First-principles data

crystal & space group & case & functional & result \\
\hline
Hf$_2$TaWCr$_8$ & P$\bar{4}$m2 & - & AM05 & electronic density of states near the Fermi level (within about 0.4 eV) 0.911 states/eV per atom \\
CaPdSn$_4$ & Cmcm & - & r2SCAN & electronic density of states near the Fermi level (within about 0.4 eV) 0.422 states/eV per atom \\
Pb2HfTiO6 & P4/mmm & P4/mmm order with 33% unlike pairs & HSE06 & energy relative to the Fm$\bar{3}$m ordering 16.52 meV/atom \\
TiNb$_2$Si$_2$C$_5$ & P3m1 & - & r2SCAN & electronic density of states near the Fermi level (within about 0.2 eV) 0.363 states/eV per atom \\